{"formula": "Mg_4 on single-layer WSe2", "case": "lowest-energy structure found, unreacted with the surface", "xc": "HSE06+D3(BJ)//r²SCAN+rVV10", "remark": "the same calculation in r2SCAN+rVV10 missed its lab check; the program warned about an electronic state", "binding energy per atom relative to isolated adatoms (positive = bound) [eV]": 0.35}
{"formula": "methylated a-SiO2 slab modeling SiOCH, bearing 2.8 Si-CH3 groups and 1.4 OH groups per nm²", "case": "reaction O-H* + Si2Cl6 → O-SiCl3* + SiHCl3, 1.45 nm² slab cell, gas phase at 10 Pa", "xc": "transition-state theory on r²SCAN+rVV10", "remark": "this method missed its lab check on sticking probabilities; one patch of a glass that a learned potential made; the slab may have a lower form; with estimated vibrations", "log10 of the pre-exponential factor for the reaction from the adsorbed state in s⁻¹ at 250 °C": 11.0, "log10 k_fwd (k_fwd in s⁻¹, adsorbed reactant) at 250 °C": -3.8}
{"formula": "Ca-doped, O-deficient tetragonal Hf0.5Zr0.5O2 (P42/nmc) with Ca on 6.25% of cation sites and compensating vacancies on 3.12% of O sites", "case": "coherent with the (111) plane of the polar phase at -2% biaxial strain, in its own most stable orientation, one SQS supercell (Hf15Zr15Ca2O62)", "xc": "r²SCAN+rVV10", "remark": "the tetragonal cell is distorted, and is tetragonal only on average", "volume per cation site [Å^3]": 33.25, "σ_∥ (mean in-plane stress, tensile positive) [GPa]": -4.0}
{"formula": "Cu(111) (clean surface)", "case": "C atom (bonded to O and 2 C, and to Cu of the surface; C-O 1.31 Å, C-C 1.40 to 1.53 Å, C-surface Cu 2.36 Å) of intact adsorbed hexafluoroacetylacetone (enol), adsorbate coverage of 1.14 per nm²", "xc": "r²SCAN ΔSCF on r²SCAN+rVV10 geometries", "remark": "its lab check passed, but had no case like this", "E_B(C 1s) (E_F = 0, calibrated to one experimental line) [eV]": 285.71}
{"formula": "InGaZnO4 quenched into the amorphous state at 270 K ps⁻¹", "case": "O atom (bonded to 1 In, 1 Ga and 1 Zn; 2.83 Å from the defect) at an O vacancy (charge 0; the missing O was bonded to 2 In and 1 Ga; nearest metals Ga at 1.6 Å, In at 1.7 Å, In at 2.5 Å, In at 3.5 Å and In at 3.5 Å)", "xc": "DFT (r2SCAN)", "remark": "not checked against measurements; a learned potential made the glass; with the core hole its sign may differ", "initial-state O 1s binding energy relative to the average for oxygen in the defect-free film [eV]": -0.28, "ΔE_B(O 1s, initial state) with respect to the same site in the defect-free cell [eV]": -0.02}
{"formula": "Σ19 (331)[1-10] symmetric tilt grain boundary in fcc Ir", "xc": "DFT (r2SCAN)", "minimum Ir-Ir distance [angstrom]": 2.53}
{"formula": "gaseous Ge(OH)4⁺", "case": "doublet, cation of: tetrahydroxygermane", "xc": "ωB97X-D3(BJ)", "Hirshfeld charge of the germanium atom [e]": 0.79, "lowest Hirshfeld group charge among the hydroxyl ligands [e]": -0.04, "max q_Hirshfeld(OH ligand) [e]": 0.15, "integrated spin density on the Ge atom (Hirshfeld partitioning)": 0.00, "minimum Hirshfeld N_α − N_β for one hydroxo ligand": -0.01, "maximum Hirshfeld spin population (α − β) of one coordinated OH group": 0.53}
{"formula": "N in place of one Si atom 5.1 Å below the Si/Ti-terminated Ti5Si3(0001) surface", "xc": "rev-vdW-DF2", "remark": "this method missed its lab check on pure metals", "substitution energy E_sub with NH3 gas minus 3/2 H2 as the N reservoir and solid Si as the Si reservoir [eV]": 1.64}
{"formula": "gaseous TeH(NMe2)", "case": "name: (dimethylamido)hydridotellurium", "xc": "ωB97X-D3(BJ)", "Te–H interatomic distance (central atom to ligand) [angstrom]": 1.669, "Te–N separation [angstrom]": 2.004, "angle between the Te–H and Te–N bonds [degrees]": 97}
{"formula": "SiClCH3 adsorbed on the Si-terminated HfSi(210) surface (b < c < a)", "xc": "optB88-vdW//rev-vdW-DF2", "remark": "the same calculation in rev-vdW-DF2 missed its lab check; some starts fell apart, so it may be short-lived", "formation energy with CH4(g), SiH4(g), HCl(g) and H2(g) as reference species [eV]": -1.65}
{"formula": "vacancy-compensated Gd-doped Pca2₁ HfO2, Gd on 12.5% of cation sites and vacancies on 3.12% of O sites", "case": "film orientation (111), biaxial strain -2%, alloy model: one Hf28Gd4O62 SQS, domain state: single, tensor axes: 1 = long axis, 3 = P direction from the fluorite reference", "xc": "DFT (r2SCAN)", "remark": "not checked against measurements", "effective piezoelectric coefficient d33,f of a clamped film along the film normal [pm/V]": -2.66}
{"formula": "vacancy-compensated Y-doped Pca2₁ Hf0.5Zr0.5O2, Y on 18.8% of cation sites and vacancies on 4.69% of O sites", "case": "fully relaxed Hf13Zr13Y6O61 supercell, one special quasi-random structure", "xc": "DFT (r2SCAN)", "remark": "the polar phase is strongly distorted; a more distorted form of the stress-free polar phase is lower", "average low-frequency dielectric constant at constant strain": 25.9, "static dielectric tensor component ε_11 at fixed strain, with 1 along the long axis a": 21.5, "low-frequency dielectric constant along [010], clamped cell": 24.7, "clamped static relative permittivity along the polar axis c": 31.3}
{"formula": "methylated silica glass (SiCOH) with three Si atoms for every two methyl groups (simulation cell Si27C18O45H54)", "case": "one CH4 molecule, static geometry at the minimum-energy site of one simulation cell, centre 1.04 Å from the closest atom of the guest-free glass, closest contact H···H = 2.46 Å", "xc": "r²SCAN+rVV10", "remark": "the glass is a bond-switching model", "total Bader charge of the molecule [e]": 0.01, "max. bond length (molecule) [angstrom]": 1.092, "largest atomic displacement u_max (glass atoms only) [angstrom]": 2.15, "glass strain energy [eV]": 0.06, "ΔE_strain remaining in the host after gas removal [eV]": 0.04}
{"formula": "rhombohedral Bi2Te3", "sg": "R-3m", "case": "Cu on Bi's site, with the pure elements as reservoirs", "xc": "hybrid DFT (HSE06)", "remark": "not checked against measurements", "midgap formation energy [eV]": 0.62, "preferred defect charge q with the electron chemical potential at mid-gap [e]": -2, "formation energy (charge -2, Fermi level at VBM) [eV]": 1.45}
{"formula": "gaseous SiF3(NEtMe)", "case": "name: (ethylmethylamino)trifluorosilane", "xc": "PBE0-D3(BJ)//ωB97X-D3(BJ)", "remark": "not checked against measurements", "vertical IP [eV]": 9.24, "ionization energy (adiabatic) [eV]": 8.65}
{"formula": "V_O point defect at the 180° DW on (100) in o-ZrO2 (Pca2_1)", "case": "tetragonal mode in phase across the wall, in-register polar layers, 0 charge state, defect position (0.25, 0.75, 0.25) in nonpolar parent cell units, O site of coordination number 3, one defect every 51 Å² of wall, non-crossing wall motion (O within its cation tetrahedron)", "xc": "PBEsol on r²SCAN+rVV10 geometries", "remark": "not checked against measurements; depends on the cell's width", "E_b of the pristine domain wall (same wall area) [eV]": 0.198}